DFT results

* Cu$_3$Ni$_2$Y$_3$ in No. 189: GGA-PBEsol DOS near E$_F$ (about ±0.2 eV) 0.627 states/eV per atom
* B20 CrGe in P213, -3% biaxial strain in the (001) plane: WC DOS near E$_F$ (about ±0.2 eV) 0.927 states/eV per atom, spin polarization near E$_F$ 27.82 %, highest spin moment of any atom 0.641 Bohr magnetons
* GaNiSc$_2$O$_6$ in No. 146, fixed Sc$_2$NiAlO$_6$ cell: optB88-vdW DOS near E$_F$ (about ±0.2 eV) 0.315 states/eV per atom, spin polarization near E$_F$ 99.99 %, highest spin moment of any atom 0.737 Bohr magnetons
* MoMnIr6 in P-6m2: N12 (remark: not the ground state) DOS near E$_F$ (about ±0.2 eV) 0.853 states/eV per atom, spin polarization near E$_F$ 45.50 %, highest spin moment of any atom 2.580 Bohr magnetons
* PtNi$_5$Co$_4$ in No. 38: r²SCAN DOS near E$_F$ (about ±0.2 eV) 0.787 states/eV per atom, spin polarization near E$_F$ -63.39 %, highest spin moment of any atom 2.018 Bohr magnetons
* Al$_2$PtNi in No. 123, +4.5% [100]/[001] shear strain: HSE DOS near E$_F$ (about ±0.2 eV) 0.270 states/eV per atom, mean Fermi velocity ⟨v$_F$⟩ 9.826 10⁵ m/s, strain energy 8.901 meV per atom, tangential stress 4.866 GPa
* NbZrSTe3 in P3m1: optB88-vdW DOS near E$_F$ (about ±0.2 eV) 0.751 states/eV per atom
* SbNiF$_6$ in No. 148, at 1.5 GPa: SCAN DOS near E$_F$ (about ±0.2 eV) 0.214 states/eV per atom, spin polarization near E$_F$ -85.51 %, highest spin moment of any atom 1.700 Bohr magnetons
* TaIr2Al5 in I4/mmm: HSE DOS near E$_F$ (about ±0.2 eV) 0.087 states/eV per atom, G$_H$ 112.0 GPa, Hill Young's modulus E$_H$ 276.8 GPa, elastic tensor component C$_{11}$ 330.8 GPa, elastic tensor component C$_{12}$ 113.1 GPa, elastic tensor component C$_{13}$ 103.9 GPa
* Pd3Si4 in C2/m, +1% biaxial strain in the (001) plane: GGA-PBEsol DOS near E$_F$ (about ±0.2 eV) 0.322 states/eV per atom, average in-plane stress (tensile positive) 1.684 GPa
* Al$_5$P$_2$Bi$_3$ in No. 44: LDA DOS near E$_F$ (about ±0.2 eV) 0.026 states/eV per atom
* Co$_8$MoV in No. 83: AM05 (remark: doubtful) DOS near E$_F$ (about ±0.2 eV) 1.450 states/eV per atom, spin polarization near E$_F$ -35.15 %, highest spin moment of any atom 1.258 Bohr magnetons